DFT results

When ordered Mg0.5Zn0.25Cd0.25Te [Pm] (under biaxial strain of -1.2% in the (001) plane) is calculated with DFT-r2SCAN, the E_strained − E_unstrained is 1.924 meV per atom and the average in-plane normal stress (+ tensile, − compressive) is -0.786 GPa.
We ran DFT-HSE06 on Ta8Al [I4/mmm] (+1% biaxial strain in the (001) plane) and found that its electronic DOS in a window of about ±0.2 eV centered on the Fermi energy is 0.765 states/eV per atom, its E_strained − E_unstrained is 2.519 meV per atom and its average in-plane normal stress (+ tensile, − compressive) is 1.936 GPa.
When ordered CsNa0.5Li0.5Te0.25Se0.75 [Fmm2] (at 4.5 GPa) is calculated with DFT-HSE06 (remark: without LO-TO splitting), the maximum zone-center phonon frequency (no LO-TO splitting) is 334 1/cm.
When half-Heusler ZrNiGe [F-43m] is calculated with DFT-PBEsol (remark: without LO-TO splitting), the maximum zone-center phonon frequency (no LO-TO splitting) is 254 1/cm.